DFT results

Task: estimate the DFT-HSE06 result for hexagonal NbZn3 (P-6m2).
Answer: theoretical E_gap 0.0 eV

Q: What does optB86b-vdW give for the (11-20) facet of trigonal HgSbP (P3m1) (slab thickness = 9.6 Å)?
A: The conduction band minimum below the vacuum level is 4.3 eV.